Computed values

- NaO in Immm, (010) face, 19.4 Å slab: TASK (remark: doubtful: the result may have an error that comes from the set-up or the analysis) calculated E$_{g}$ 3.32 eV
- Ti$_{2}$Ni in Cmcm: HSE06 calculated E$_{g}$ 0.00 eV
- TaWMo$_{2}$S$_{8}$ in Pm: r²SCAN+SOC electronic DOS in a window of about ±0.4 eV centered on the Fermi energy 0.230 states/eV per atom
- Ba$_{2}$ZnGa$_{4}$Ge$_{3}$ in P$\bar{4}$m2: PBEsol electronic DOS in a window of about ±0.4 eV centered on the Fermi energy 0.299 states/eV per atom
- IrPtSn4 in P4/mmm: BLYP (remark: doubtful: it includes the strain energy of another functional's geometry) heat of formation -0.09 eV per atom
- HgZn$_{2}$S$_{3}$ in Cmc2$_{1}$, (110) face, 7.6 Å slab: HSE06 calculated smallest direct gap 2.829 eV
- ScOBr, neutral bromine vacancy ($\mathrm{V_{Br}}$) in a sheet, 24-atom simulation cell: BLYP (remark: doubtful) CBM depth below vacuum 3.69 eV
- Zr$_{3}$NbCo$_{8}$ in Cm, neutral zirconium vacancy ($\mathrm{V_{Zr}}$) (next to 12 Co and 4 Zr), 36-atom simulation cell: HSE06 electronic DOS in a window of about ±0.4 eV centered on the Fermi energy 0.799 states/eV per atom
- CdAlSbSe in R3m, (11-20) surface, 6.5 Å film: mBEEF IP 5.63 eV
- Ir$_{3}$Zn$_{7}$ in C2/m, (110) face, 14.7 Å slab: optB88-vdW WF 4.59 eV
- SrPb$_{2}$F$_{6}$ in Immm, (100) face, 8.3 Å slab: r²SCAN calculated smallest direct gap 5.222 eV
- Mn$_{3}$Co$_{4}$Ga in I4/mmm, (100) face, 6.0 Å slab: PBEsol electronic DOS in a window of about ±0.2 eV centered on the Fermi energy 1.203 states/eV per atom, spin polarisation near the Fermi level 23.03 %, maximum site-projected spin moment 3.279 Bohr magnetons
- Sc3Ni2Ga in P4/mmm, (110) surface, 9.0 Å film: HSE06 (remark: doubtful: it includes the strain energy of another functional's geometry) surface energy 1.32 J/m^2
- Ni$_{2}$Cu in C2/c, (001) face, 4.0 Å slab: r²SCAN+rVV10 magnetic moment 0.52 μ_B/atom
- SrAg$_{2}$Te$_{2}$ in C2/c, (010) face, 8.8 Å slab: optPBE-vdW IP 4.02 eV
- half-Heusler HfIrSb in F-43m, Nb substituting for Hf, 1 in 16: BEEF-vdW total spin moment per cell 0.923 Bohr magnetons, maximum site-projected spin moment 0.521 Bohr magnetons